With optB88-vdW//r²SCAN+rVV10, we obtain for the reaction Ru(tmm)(CO)3 → Ru(tmm)(CO)2* + CO (Ru(tmm)(CO)3 = tricarbonyl(trimethylenemethane)ruthenium) at a full inhibitor layer of butyl(dimethylamino)dimethylsilane (bound by SiMe2(nBu)(NMe2) + H* → SiC6H15* + C2H7N; 2.1 per nm²), less one molecule per cell, on amorphous SiO$_2$ surface with an OH density of 4.1 nm⁻² (1.45 nm² periodic slab model) (remark: not checked against measurements; one patch of a glass that a learned potential made; the slab has a lower form) an E$_{TS}$ − E(separated reactants) of 0.83 eV, an activation energy from the adsorbed state of 1.71 eV, a shift of the transition-state energy by the inhibitor, inhibited less uninhibited surface, each at its best site of 0.13 eV, a ΔE$_{rxn}$ (separated reactants → adsorbed products) of 0.60 eV and an energy of the separated products relative to the separated reactants of 0.85 eV.
With HSE06-D3(BJ)//r²SCAN+rVV10, we obtain for the reaction O-[C3H9Si]* + Hf(NMe2)4 → O-Hf(NMe2)3* + [C3H9Si]NMe2 (Hf(NMe2)4 = tetrakis(dimethylamido)hafnium) at a full inhibitor layer of methoxytrimethylsilane (bound by SiMe3(OMe) + H* → SiC3H9* + CH4O; 2.5 per nm²) on amorphous HfO$_2$ surface with an OH density of 6.7 nm⁻² (1.19 nm² periodic slab model) (remark: not checked against measurements; an unconfirmed saddle; one patch of a glass that a learned potential made; other bonds change too) an E$_{TS}$ − E(separated reactants) of 0.89 eV and an activation energy from the adsorbed state of 1.91 eV.
Calculations on the reaction [C4H10N]H* + Ru(EtCp)2 → [C4H10N]Ru(EtCp)* + EtCpH (Ru(EtCp)2 = bis(ethylcyclopentadienyl)ruthenium) at a full inhibitor layer of butylamine (bound by BuNH2 → C4H11N*; 1.7 per nm²) on amorphous Si$_3$N$_4$ surface with 4.3 NH$_2$ nm⁻² and 4.3 NH nm⁻² (1.16 nm² periodic slab model) with rev-vdW-DF2//r²SCAN+rVV10 (remark: not checked against measurements; a spectator ligand has slipped on or left its metal; an unconfirmed saddle; its edge-sharing tetrahedra may be unusually reactive; one patch of a glass that a learned potential made; other bonds change too; the slab has a lower form) yield an E$_{TS}$ − E(separated reactants) of 2.39 eV and an activation energy from the adsorbed state of 3.36 eV.
Calculations on the reaction Hf(NMe2)4 → Hf(NMe2)3* + NMe2* (Hf(NMe2)4 = tetrakis(dimethylamido)hafnium) at a full inhibitor layer of methanethiol (bound by MeSH → CH3S* + ½ H2; 8.1 per nm²), less one molecule per cell, on clean (110) surface of tungsten (1.48 nm² periodic slab model) with r²SCAN+rVV10 (remark: not checked against measurements; a higher saddle may lie on the way; an unconfirmed saddle; the inhibitors move aside, over an unknown barrier; the reference layer relaxed to a lower form) yield an E$_{TS}$ − E(separated reactants) of 2.59 eV, an activation energy from the adsorbed state of 3.42 eV and a shift of the transition-state energy by the inhibitor, inhibited less uninhibited surface, each at its best site of 6.18 eV.
With optB88-vdW//r²SCAN+rVV10, we obtain for the reaction HfCp(NMe2)3 → Hf(NMe2)3* + C5H5* (HfCp(NMe2)3 = (cyclopentadienyl)tris(dimethylamido)hafnium) on Ru(0001) with 1 ML of H in fcc hollow sites (1.01 nm² periodic slab model) (remark: r2SCAN+rVV10 missed its lab check on barriers; crowded by its periodic images) an E$_{TS}$ − E(separated reactants) of 0.73 eV.
Calculations on the reaction O-H* + MoCl5 → O-MoCl4* + HCl at a full inhibitor layer of butyl(dimethylamino)dimethylsilane (bound by SiMe2(nBu)(NMe2) + H* → SiC6H15* + C2H7N; 2.7 per nm²) on amorphous Al$_2$O$_3$ surface with an OH density of 7.2 nm⁻² (1.11 nm² periodic slab model) with rev-vdW-DF2//r²SCAN+rVV10 (remark: not checked against measurements; a higher saddle may lie on the way; from a constrained structure, not a true saddle; one patch of a glass that a learned potential made; the slab has a lower form) yield an E$_{TS}$ − E(separated reactants) of 2.59 eV, an activation energy from the adsorbed state of 3.17 eV and a shift of the transition-state energy by the inhibitor, inhibited less uninhibited surface, each at its best site of 3.61 eV.